r2SCAN meta-GGA gives O-site vacancy in amorphous quaternary In–Ga–Zn–O, In:Ga:Zn = 1:2:1 (171-atom supercell, sample 3) (remark: a learned potential made the glass; not checked against measurements; the RPA puts such levels lower in energy; corrected for the glass's own relaxation) a (+2/0) charge transition level below the conduction band minimum, between the most stable site of each charge state of -0.21 eV.